DFT results

SrAl2ZrO6 [P4/mmm], at 4 GPa
functional: PBE
orientationally averaged effective hole mass (harmonic average): 0.761 m_0

In₃AlN₄ [Cm, no. 8], -1.5% biaxial strain in the (010) plane
functional: r2SCAN
remark: doubtful
orientationally averaged effective hole mass (harmonic average): 0.424 m_0